At the r2SCAN+rVV10 level, monoclinic HfO2, space group P21/c, with Mg on 3.12% and Ta on 6.25% of cation sites (no applied stress, one SQS realization with cell contents Hf29Ta2MgO64) shows an average Born effective charge of Ta of 6.17 e, an average Born effective charge of Hf of 5.15 e, an average Born effective charge of Mg of 2.38 e and an average Born effective charge of O of -2.56 e.